Simulation summary

tetragonal SrTiO3 (I4/mcm), vacancy of Sr, charge -1, spin 1/2, about C1 symmetry, nucleus: Sr with 12 O at 2.63 to 2.88 Å, 2.78 Å from the atom with the most spin by r2SCAN on HSE06 geometries (remark: this charge is never the stable one; some of the distortion may be the host's own) → ⁸⁷Sr QCC (eQV_zz/h) 4.74 MHz, Voronoi spin population of the atom -0.003 electrons